formula, space group, method, a-axis lattice constant [Å], c lattice constant [Å], calculated density [g/cm3], mean distance to the closest neighbouring atom [Å], experiment
magnesium silicon nitride (MgSiN2), "P3m1, no. 156", DFT-PBE, 3.108, 5.299, 3.011, 1.793, "MgSiN2 (Pna21): density 3.12 g/cm³ (X-ray density, X-ray powder diffraction)"